Computed values

With PBEsol ΔSCF on r²SCAN+rVV10 geometries, we obtain for a surface Mo atom (bonded to H and 10 Mo; level with the adsorbate-free surface's top heavy atom; one of 3 alike) beside reacted HI (split into I (on Mo) and H (on Mo)) on pristine Mo(110) (adsorption density 0.89 nm⁻²) (remark: its lab check passed, but had no case like this; other products may be lower) a core-level Mo 3d5/2 binding energy (from the Fermi level, calibrated to one measured line) of 227.73 eV and a core-level Mo 3d5/2 binding-energy shift (relative to the substrate's own line) of -0.17 eV.